(101̄0) surface of GaN, capped with one NH₂ per top-layer Ga and one H per top-layer N, in which 6.1 NH₂ per nm² have been replaced by Br, 0.99 nm² surface cell by r2SCAN+rVV10 → avg. Bader partial charge prior to modification, surface Ga binding 1 added Br 1.69 e, avg. Bader partial charge, surface Ga carrying 1 added Br, after modification 1.61 e, ⟨d(Ga–N)⟩ of the intact back bonds before modification for surface Ga bonded to 1 of the added Br atoms 1.954 angstrom, post-modification average Ga–N back-bond distance (unbroken bonds) at surface Ga sites with 1 added Br 1.947 angstrom
clean ZrN(100) surface after uptake of 9.5 I atoms/nm², 0.84 nm² surface cell by r2SCAN+rVV10 → avg. Bader partial charge prior to modification, surface Zr binding 1 added I 1.99 e, avg. Bader partial charge, surface Zr carrying 1 added I, after modification 2.16 e, ⟨d(Zr–N)⟩ of the intact back bonds before modification for surface Zr bonded to 1 of the added I atoms 2.268 angstrom, post-modification average Zr–N back-bond distance (unbroken bonds) at surface Zr sites with 1 added I 2.266 angstrom
α-quartz SiO2(10-10) with 7.6 vicinal silanols per nm², after adsorbing 1.5 HF per nm², 1.31 nm² surface cell by r2SCAN+rVV10 → avg. Bader partial charge prior to modification, surface O binding 1 added H -1.49 e, avg. Bader partial charge, surface O carrying 1 added H, after modification -1.20 e
initially bare Ag(111), after adsorbing 20.8 O per nm², 0.86 nm² cell by r2SCAN+rVV10 (remark: a rebuilt layer, which a real surface needn't reach; the slab may be too thin) → mean Bader charge before the modification, lifted surface Ag bonded to 2 O of the added atoms 0.00 e, mean Bader charge of lifted surface Ag bonded to 2 O from the added atoms, after modification 0.51 e, Ag–Ag distance prior to modification, averaged over the intact back bonds of a lifted surface Ag that ends up bound to 2 added O 2.881 angstrom, mean interatomic distance r(Ag–Ag) in the intact back bonds once the surface is modified, for a lifted surface Ag with 2 added O attached 3.076 angstrom
fluorinated monoclinic ZrO2(001), with 7.5 bridging F per nm², after replacing 1.9 O per nm² by 2 F each, 1.07 nm² cell by r2SCAN+rVV10 (remark: a rebuilt layer, which a real surface needn't reach) → avg. Bader partial charge prior to modification, surface Zr binding 1 added F 2.70 e, avg. Bader partial charge, surface Zr carrying 1 added F, after modification 2.76 e, ⟨d⟩ before modification (intact back bonds to F and O, surface Zr receiving 1 added F) 2.155 angstrom, modified-surface average length of uncleaved back bonds to fluorine and oxygen, for surface zirconium bound to 1 of the introduced fluorine atoms 2.139 angstrom
clean GaAs(110) surface after uptake of 11.8 Cl atoms/nm², 1.35 nm² surface cell by r2SCAN+rVV10 (remark: a rebuilt layer, which a real surface needn't reach) → mean Bader charge before the modification, lifted surface Ga bonded to 3 Cl of the added atoms 0.68 e, mean Bader charge of lifted surface Ga bonded to 3 Cl from the added atoms, after modification 1.37 e, mean d(Ga–As) of intact back bonds before modification (lifted surface Ga bearing 3 added Cl) 2.417 angstrom, final mean length of the Ga–As back bonds that survive modification, for surface Ga lifted and bonded to 3 added Cl 2.406 angstrom
initially bare InP(110), after adsorbing 16.3 O per nm², 1.47 nm² cell by r2SCAN+rVV10 (remark: a rebuilt layer, which a real surface needn't reach) → avg. Bader partial charge prior to modification, surface P binding 4 added O -0.82 e, avg. Bader partial charge, surface P carrying 4 added O, after modification 3.87 e
rutile SnO₂ with 0.8 substitutions per nm² (2 F for one O) on its originally clean (110) facet, 1.29 nm² surface cell by r2SCAN+rVV10 (remark: sensitive to the slab's thickness) → avg. Bader partial charge prior to modification, surface Sn binding 1 added F 2.55 e, avg. Bader partial charge, surface Sn carrying 1 added F, after modification 2.62 e, ⟨d(Sn–O)⟩ of the intact back bonds before modification for surface Sn bonded to 1 of the added F atoms 2.081 angstrom, post-modification average Sn–O back-bond distance (unbroken bonds) at surface Sn sites with 1 added F 2.067 angstrom
diamond(111), with one H on each top C atom, after replacing 1.1 H per nm² by F, 0.88 nm² surface cell by r2SCAN+rVV10 → avg. Bader partial charge prior to modification, surface C binding 1 added F 0.02 e, avg. Bader partial charge, surface C carrying 1 added F, after modification 0.48 e, mean d(C–C) of intact back bonds, pre-modification, surface C receiving 1 added F 1.532 angstrom, average backbond length to C after the modification for surface C bound to 1 of the added F (intact backbonds only) 1.529 angstrom
initially bare α-Al2O3(0001), after replacing 5.1 O per nm² by S, 1.37 nm² surface cell by r2SCAN+rVV10 (remark: a rebuilt layer, which a real surface needn't reach) → mean Bader charge before the modification, lifted surface Al bonded to 3 S of the added atoms 2.57 e, mean Bader charge of lifted surface Al bonded to 3 S from the added atoms, after modification 2.41 e
initially bare monoclinic WO₃ (001) surface at a HCl coverage of 0.9 nm⁻², 1.08 nm² surface cell by r2SCAN+rVV10 → avg. Bader partial charge prior to modification, surface W binding 1 added Cl 3.13 e, avg. Bader partial charge, surface W carrying 1 added Cl, after modification 3.13 e, ⟨d(W–O)⟩ of the intact back bonds before modification for surface W bonded to 1 of the added Cl atoms 1.851 angstrom, post-modification average W–O back-bond distance (unbroken bonds) at surface W sites with 1 added Cl 1.882 angstrom
O/Nb(110) with 6.5 O atoms nm⁻² adsorbed on the originally clean surface, 0.92 nm² surface cell by r2SCAN+rVV10 → avg. Bader partial charge prior to modification, surface Nb binding 2 added O -0.10 e, avg. Bader partial charge, surface Nb carrying 2 added O, after modification 0.70 e, mean d(Nb–Nb) of intact back bonds, pre-modification, surface Nb receiving 2 added O 2.827 angstrom, average backbond length to Nb after the modification for surface Nb bound to 2 of the added O (intact backbonds only) 2.914 angstrom
H-terminated Si(110) (one H per top Si atom) with 2.4 H per nm² replaced by I, 1.25 nm² surface cell by r2SCAN+rVV10 → avg. Bader partial charge prior to modification, surface Si binding 1 added I 0.67 e, avg. Bader partial charge, surface Si carrying 1 added I, after modification 0.27 e, mean d(Si–Si) of intact back bonds, pre-modification, surface Si receiving 1 added I 2.346 angstrom, average backbond length to Si after the modification for surface Si bound to 1 of the added I (intact backbonds only) 2.346 angstrom